formula; symmetry; system; method; remark; result
Hf2ZrTiN4; R-3m; -; DFT (PBEsol); -; compression modulus 276 GPa
FeN4; P-1; (110) surface, film thickness 7.1 Å; MVS; doubtful; work function φ 4.94 eV
Ba2FeTaO6; Fm-3m; point defect Mn(Fe), 1 out of 4; DFT (PBEsol); "not the ground state; doubtful: the moment doesn't fit the electron count, so bands are partly filled on this k-mesh"; "total magnetization of the cell 18.26 μB; maximum atom-resolved spin moment 3.878 μB"
Ti3NbSi2; Fmm2; -; DFT (PBEsol); -; volume 15.3 Å^3/atom